Simulation summary

the (10-15)[1-210] symmetric tilt grain boundary in hcp Os; RPBE (remark: the same calculation in r2SCAN missed its lab check); GB energy: 2.086 J/m²
Σ75 (7-51)[11-2] symmetric tilt grain boundary in CsCl-type RuAl; RPBE (remark: not checked against measurements; may depend on the cell's size); GB energy: 1.537 J/m²
(21-34) twin boundary in TaN with the WC structure; DFT-PBEsol (remark: not checked against measurements; a lower structure may exist); GB energy: 3.245 J/m²
the asymmetric 44.4° grain boundary (1 -11 5)/(-1 -1 1) (Σ21) in fluorite CoSi2; DFT-r2SCAN (remark: not checked against measurements); GB energy: 1.27 J/m²
Σ15 (5-12)[11-2] symmetric tilt grain boundary in rock-salt MgO; DFT-PBEsol (remark: not checked against measurements); GB energy: 2.219 J/m²
asymmetric 58° (5 -7 2 11)/(5 -3 -2 -1) grain boundary in hcp Ru; RPBE (remark: not checked against measurements); GB energy: 1.99 J/m²
Σ3 [1-10] (11 11 -4)_1/(1 1 16)_2 asymmetric tilt boundary in a bcc W bicrystal; RPBE (remark: the same calculation in r2SCAN missed its lab check); GB energy: 1.674 J/m²
the Σ33 (225)[1-10] symmetric tilt grain boundary in fcc Ir; DFT-r2SCAN (remark: this method missed its lab check); GB energy: 1.268 J/m²; excess volume per unit interface area: 0.24 Å
Σ3 CSL asymmetric tilt boundary in bcc Mo (GB planes (77-2) and (1 1 10), rotation axis [1-10]); DFT-r2SCAN (remark: this method missed its lab check); GB energy: 1.558 J/m²; excess volume per unit interface area: 0.18 Å
Σ11(113)[1-10] symmetric tilt GB in fcc Al; DFT-r2SCAN (remark: this method missed its lab check); GB energy: 0.238 J/m²; excess volume per unit interface area: 0.19 Å
the Σ3 (111)[1-10] symmetric tilt grain boundary in fcc Rh; DFT-r2SCAN (remark: this method missed its lab check; sensitive to the k-points); GB energy: 0.132 J/m²; interfacial excess volume per unit area: 0.00 Å
[010] symmetric tilt grain boundary with (103) boundary plane in C11b MoSi<sub>2</sub>; DFT-PBEsol (remark: not checked against measurements); GB energy: 0.746 J/m²